Simulation summary

formula & space group & system & functional & result \\
\hline
SrRh2P2 & P3_221, #154 & iron dopant on a rhodium site (FeRh) (site 2 of 2), substituted fraction x = 1/12 & DFT-HSE06 & computed max. energy gap near EF 0.385 eV; computed energy of the lowest unoccupied state relative to the highest occupied state 0.000 eV \\
Sc3GaAlN5 & Imm2, #44 & - & r2SCAN+D3(BJ)-ATM & heat of formation -1.59 eV atom⁻¹ \\
ScAu3 & Pmmn, #59 & - & TM & heat of formation -0.60 eV atom⁻¹ \\
Hf4FePt (101) & P4/mcc, #124 & d_slab = 4.2 Å & DFT-r2SCAN & density of states within about 0.2 eV of the Fermi energy 1.102 states/eV per atom \\
Sr2Pt2In (100) & C2/c, #15 & d_slab = 5.0 Å & DFT-HSE06 & WF 2.63 eV \\
Y3Cu4Zn2 & C2/m & (010) surface, 4.3 Å film & DFT (LDA) & density of states within about 0.2 eV of the Fermi energy 0.802 states/eV per atom \\
Sr2AuN (11-20) & R-3m, #166 & d_slab = 3.8 Å & HISS & electron affinity 1.58 eV \\
Nb3WCN3 & P3m1, #156 & boron dopant on a nitrogen site (BN) (site 1 of 3), substituted fraction x = 1/12 & DFT (LDA) & density of states within about 0.4 eV of the Fermi energy 0.261 states/eV per atom \\
Hf2WAl3 & R-3m, #166 & silicon dopant on an aluminum site (SiAl), substituted fraction x = 1/12 & PET-MAD-S 1.6 (machine-learned potential) & substitutional energy -0.34 eV \\
chromium nitride (CrN) & I4/m, #87 & (101) facet, d_slab = 8.5 Å & DFT-PBEsol & density of states within about 0.2 eV of the Fermi energy 0.542 states/eV per atom; spin polarization P close to the Fermi level 10.36 %; max. atomic spin moment ms 1.695 μ_B \\
Si3C2 & Imm2 & - & AM05 & computed energy gap 0.00 eV \\
ordered PbS0.6Te0.4 & R-3m, #166 & - & SOGGA & hole effective mass mh* harmonically averaged over directions 0.140 m_e \\
MgCd2Hg2Te5 & F222, #22 & bismuth dopant on a tellurium site (BiTe) (next to 4 Hg), substituted fraction x = 1/15 & DFT-r2SCAN & substitutional energy 1.42 eV \\
Pt4Ni5 & C2/m, #12 & - & EAM (force field) & B0 209 GPa \\
K2RbTlCd2Si2S8 & P222, #16 & - & GW (G₀W₀@r2SCAN) & computed energy gap 4.46 eV \\
Pt3Zn2 & R-3m, #166 & - & DFT-PBEsol & second-order elastic constant C33 344.9 GPa; second-order elastic constant C44 57.98 GPa; νH 0.361; longitudinal acoustic velocity (polycrystalline average) 4.287 km s⁻¹; polycrystalline shear wave velocity 2.000 km s⁻¹; elastic-constant Debye temperature TD 275.6 K \\
Cr4TiSe8 & P-3m1, #164 & bismuth dopant on a selenium site (BiSe) (4-fold site), substituted fraction x = 1/16 & DFT-PBEsol & substitutional energy 1.49 eV \\
magnesium zirconate (MgZrO3) & R-3, #148 & (11-20) facet, d_slab = 5.3 Å & r2SCAN+SOC & valence band maximum below the vacuum level 7.04 eV \\
Hf3ZrCo4Ni4In4 & P-43m & - & HSE12s & density of states within about 0.4 eV of the Fermi energy 0.197 states/eV per atom; spin polarization P close to the Fermi level 35.27 %; max. atomic spin moment ms 1.873 μ_B; mixing enthalpy with respect to F-43m HfCoNiIn and F-43m ZrCoNiIn 0.165 meV/atom \\
L21 ScNi2Al (110) & - & d_slab = 8.5 Å & r2SCAN+rVV10 & density of states within about 0.2 eV of the Fermi energy 0.610 states/eV per atom \\
Ca2Sc3Se6 & C2/m & - & DFT-HSE06 & computed energy gap 0.00 eV \\
SrCuNiP2 & I-4m2 & (100) surface, 8.0 Å film & rMS-RPBEl & density of states within about 0.2 eV of the Fermi energy 0.507 states/eV per atom \\
InAl3AsSb3 & Pm, #6 & gallium dopant on an aluminum site (GaAl) (next to 1 As and 3 Sb), substituted fraction x = 1/12 & evGW0@r2SCAN & computed max. energy gap near EF 0.843 eV; computed energy of the lowest unoccupied state relative to the highest occupied state 0.843 eV \\
CaMgC3 & Pmn2_1, #31 & - & DFT-r2SCAN & computed energy gap 1.52 eV \\